Relaxed structures from a DFT study of a neutral C atom on Si's site in clean Si(001)-2×1, with its top layer of As

They can include metastable forms and reference structures, such as a clean host or a free molecule. Learned potentials proposed many of the starting structures, and made any amorphous part.

A slab (As16CH32Si207), relaxed in r2SCAN+rVV10 with the first 64 atoms held:
256
Lattice="15.3748 0 0 0 15.3748 0 0 0 32.5" pbc="T T F"
H 1.133 1.922 6
H 2.711 1.922 6
H 4.977 1.922 6
H 6.554 1.922 6
H 8.82 1.922 6
H 10.398 1.922 6
H 12.664 1.922 6
H 14.242 1.922 6
H 1.133 5.766 6
H 2.711 5.766 6
H 4.977 5.766 6
H 6.554 5.766 6
H 8.82 5.766 6
H 10.398 5.766 6
H 12.664 5.766 6
H 14.242 5.766 6
H 1.133 9.609 6
H 2.711 9.609 6
H 4.977 9.609 6
H 6.554 9.609 6
H 8.82 9.609 6
H 10.398 9.609 6
H 12.664 9.609 6
H 14.242 9.609 6
H 1.133 13.453 6
H 2.711 13.453 6
H 4.977 13.453 6
H 6.554 13.453 6
H 8.82 13.453 6
H 10.398 13.453 6
H 12.664 13.453 6
H 14.242 13.453 6
Si 0 1.922 6.968
Si 3.844 1.922 6.968
Si 7.687 1.922 6.968
Si 11.531 1.922 6.968
Si 0 5.766 6.968
Si 3.844 5.766 6.968
Si 7.687 5.766 6.968
Si 11.531 5.766 6.968
Si 0 9.609 6.968
Si 3.844 9.609 6.968
Si 7.687 9.609 6.968
Si 11.531 9.609 6.968
Si 0 13.453 6.968
Si 3.844 13.453 6.968
Si 7.687 13.453 6.968
Si 11.531 13.453 6.968
Si 0 0 8.327
Si 3.844 0 8.327
Si 7.687 0 8.327
Si 11.531 0 8.327
Si 0 3.844 8.327
Si 3.844 3.844 8.327
Si 7.687 3.844 8.327
Si 11.531 3.844 8.327
Si 0 7.687 8.327
Si 3.844 7.687 8.327
Si 7.687 7.687 8.327
Si 11.531 7.687 8.327
Si 0 11.531 8.327
Si 3.844 11.531 8.327
Si 7.687 11.531 8.327
Si 11.531 11.531 8.327
Si 1.921 -0.001 9.68
Si 5.765 0 9.689
Si 9.61 0 9.68
Si 13.454 0 9.689
Si 1.921 3.844 9.68
Si 5.765 3.844 9.688
Si 9.61 3.844 9.68
Si 13.453 3.844 9.688
Si 1.921 7.687 9.68
Si 5.765 7.687 9.688
Si 9.61 7.687 9.68
Si 13.453 7.687 9.688
Si 1.921 11.532 9.68
Si 5.765 11.531 9.689
Si 9.61 11.532 9.68
Si 13.454 11.532 9.689
Si 1.92 1.922 11.034
Si 9.611 1.922 11.034
Si 13.454 1.922 11.049
Si 1.92 5.766 11.035
Si 9.61 5.766 11.034
Si 1.92 9.609 11.034
Si 9.611 9.609 11.034
Si 13.454 9.609 11.049
Si 1.917 13.453 11.037
Si 9.612 13.453 11.036
Si 5.765 1.922 11.05
Si 5.765 5.766 11.05
Si 13.454 5.766 11.05
Si 5.765 9.61 11.05
Si 5.765 13.453 11.052
Si 13.457 13.453 11.052
Si 0.008 1.923 12.402
Si 3.832 1.922 12.399
Si 7.698 1.922 12.399
Si 11.524 1.922 12.4
Si 0.008 5.765 12.404
Si 3.833 5.766 12.4
Si 7.697 5.765 12.4
Si 11.524 5.766 12.401
Si 0.008 9.608 12.402
Si 3.832 9.609 12.399
Si 7.698 9.61 12.399
Si 11.524 9.609 12.4
Si 0.008 13.453 12.412
Si 3.83 13.453 12.4
Si 7.698 13.453 12.401
Si 11.527 13.453 12.402
Si 0.012 0.006 13.768
Si 3.824 0 13.758
Si 7.703 0.001 13.759
Si 11.523 0.001 13.759
Si 0.013 3.843 13.763
Si 3.827 3.843 13.758
Si 7.703 3.843 13.758
Si 11.52 3.844 13.759
Si 0.013 7.688 13.763
Si 3.827 7.688 13.758
Si 7.703 7.688 13.758
Si 11.52 7.688 13.759
Si 0.012 11.525 13.769
Si 3.824 11.531 13.758
Si 7.703 11.53 13.759
Si 11.523 11.53 13.76
Si 5.761 0 15.08
Si 9.616 -0.001 15.144
Si 13.451 0.008 15.102
Si 5.764 3.843 15.083
Si 9.612 3.843 15.145
Si 13.453 3.843 15.094
Si 5.765 7.688 15.083
Si 9.612 7.688 15.145
Si 13.453 7.688 15.095
Si 5.761 11.531 15.08
Si 9.615 11.532 15.144
Si 13.451 11.523 15.102
Si 1.921 0.006 15.156
Si 1.922 3.843 15.151
Si 1.922 7.688 15.151
Si 1.921 11.525 15.156
Si 5.762 1.92 16.427
Si 5.766 5.766 16.426
Si 13.456 5.766 16.44
Si 5.762 9.611 16.426
Si 5.759 13.453 16.424
Si 13.452 13.453 16.438
Si 1.927 1.929 16.533
Si 9.617 1.92 16.514
Si 13.449 1.931 16.456
Si 1.923 5.766 16.521
Si 9.613 5.766 16.514
Si 1.927 9.602 16.533
Si 9.617 9.611 16.515
Si 13.448 9.6 16.456
Si 1.911 13.453 16.518
Si 9.613 13.453 16.515
Si 3.899 1.933 17.847
Si 7.645 1.909 17.812
Si 3.893 5.765 17.832
Si 7.643 5.766 17.822
Si 11.576 5.765 17.837
Si 15.334 5.766 17.841
Si 3.9 9.598 17.848
Si 7.645 9.621 17.812
Si 3.879 13.453 17.822
Si 7.639 13.453 17.817
Si 11.577 13.453 17.838
Si 15.324 13.453 17.846
Si 11.566 1.935 17.86
Si 15.333 1.929 17.851
Si 11.566 9.596 17.86
Si 15.333 9.602 17.851
Si 11.593 -0.001 19.201
Si 15.303 0.003 19.206
Si 7.63 3.828 19.159
Si 3.93 3.863 19.21
Si 11.582 3.867 19.222
Si 15.324 3.853 19.211
Si 3.931 7.668 19.21
Si 7.63 7.703 19.16
Si 11.582 7.664 19.222
Si 15.324 7.678 19.212
Si 3.898 11.535 19.183
Si 7.618 11.538 19.177
Si 11.593 11.532 19.202
Si 15.303 11.528 19.205
Si 3.898 15.37 19.183
Si 7.619 15.368 19.177
Si 1.919 0.002 20.423
Si 1.944 3.856 20.435
Si 9.577 3.872 20.433
Si 1.944 7.675 20.435
Si 9.577 7.659 20.434
Si 1.919 11.53 20.422
Si 9.597 11.543 20.412
Si 9.599 15.364 20.412
Si 13.445 0.006 20.698
Si 13.456 3.85 20.689
Si 5.814 3.861 20.681
Si 5.813 7.67 20.681
Si 13.457 7.681 20.689
Si 5.757 11.543 20.655
Si 13.445 11.525 20.698
Si 5.757 15.363 20.656
Si 1.923 1.925 21.725
Si 9.591 1.921 21.688
Si 1.923 9.607 21.725
Si 9.591 9.611 21.689
Si 1.914 13.453 21.724
Si 9.592 13.453 21.733
Si 2.031 5.765 21.756
Si 9.403 5.765 21.795
Si 5.749 1.912 22.044
Si 5.749 9.619 22.044
Si 13.442 1.937 22.107
Si 6.088 5.765 22.115
Si 13.46 5.765 22.101
Si 13.443 9.595 22.108
Si 5.756 13.453 22.079
Si 13.444 13.453 22.103
C 7.89 5.765 22.959
Si 3.678 1.92 23.239
Si 11.314 1.946 23.236
Si 7.828 1.966 23.184
Si 3.856 5.764 23.25
Si 11.286 5.765 23.203
Si 3.679 9.612 23.239
Si 7.828 9.564 23.183
Si 11.315 9.586 23.236
Si 3.664 13.452 23.244
Si 0.182 1.932 23.26
Si 0.234 5.766 23.254
Si 0.182 9.598 23.26
Si 0.173 13.454 23.256
Si 7.842 13.454 23.255
Si 11.339 13.452 23.257
As 8.177 4.155 24.338
As 8.177 7.373 24.337
As 10.709 3.888 24.612
As 10.709 7.643 24.613
As 0.654 0.003 24.678
As 3.207 0.001 24.671
As 10.857 0.021 24.666
As 8.314 0.051 24.667
As 0.705 3.85 24.685
As 3.265 3.843 24.668
As 0.707 7.681 24.684
As 3.266 7.687 24.668
As 0.653 11.528 24.679
As 3.206 11.531 24.671
As 8.312 11.48 24.668
As 10.855 11.51 24.667
